{"formula": "AlCoHf", "sg": "P31m, No. 157", "xc": "MS-PBEl", "near-Fermi-level density of states (DOS, window half-width ≈ 0.4 eV) [states/eV per atom]": 0.679}
{"formula": "Ti2CdC", "sg": "P63/mmc", "case": "neutral Ti vacancy, 32-atom cell", "xc": "PBEsol", "near-Fermi-level density of states (DOS, window half-width ≈ 0.4 eV) [states/eV per atom]": 0.692}